compound; space group; system; functional; remark; result
trigonal ordered CaAuAs0.5Sb0.5; P3m1; neutral gold on the arsenic site, 24 atoms/cell; hybrid DFT (HSE06); -; average DOS within approximately ±0.4 eV of the Fermi level 0.125 states/eV per atom
Ca2Pt3Sn; R-3m; Au substituting for Pt, 1 in 12; hybrid DFT (HSE06); -; average DOS within approximately ±0.4 eV of the Fermi level 0.339 states/eV per atom
Hf4Zr2FeAs2; Amm2; -; r2SCAN+rVV10; -; "average DOS within approximately ±0.4 eV of the Fermi level 0.763 states/eV per atom; energy of mixing ΔE_mix (reference states: Zr6FeAs2 and Hf6FeAs2, both in space group P-62m) 30.65 meV/atom"
orthorhombic Al3Ni3Fe2; Amm2; -; DFT (PBEsol); -; "average DOS within approximately ±0.4 eV of the Fermi level 0.699 states/eV per atom; spin polarisation near the Fermi level -23.67 %; maximum local spin moment 2.457 μB; E_MAE (easy axis > 0) 0.042 meV/atom; MCA energy density (+ easy axis, − easy plane) 0.590 MJ/m³; orbital moment m_orb of the most strongly magnetic element 0.044 μB"
tetragonal AgRbBr3; I4/m; neutral vacancy on the silver sublattice (site 2 of 2), 30 atoms/cell; DFT-LDA; -; average DOS within approximately ±0.4 eV of the Fermi level 0.464 states/eV per atom
Mn3Si; Fm-3m; Bi substituting for Si, 12.5% Bi; r2SCAN+rVV10; doubtful: the cells may be in different spin or electronic states, so their differences needn't come from the stated change; "average DOS within approximately ±0.4 eV of the Fermi level 0.663 states/eV per atom; spin polarisation near the Fermi level 27.51 %; cell spin magnetic moment 57.63 μB; maximum local spin moment 3.177 μB"
orthorhombic Ga3Cu2Sc3; Cmcm; -; r2SCAN+SOC; -; average DOS within approximately ±0.4 eV of the Fermi level 0.561 states/eV per atom
cubic IrFe3; Fm-3m; -; DFT (r2SCAN); -; "average DOS within approximately ±0.4 eV of the Fermi level 0.451 states/eV per atom; spin polarisation near the Fermi level -24.11 %; maximum local spin moment 3.023 μB"